Computed values

Task: estimate the r2SCAN meta-GGA result for Y6As5S [C2/m, #12].
Answer: atomic volume 24.1 Å³ per atom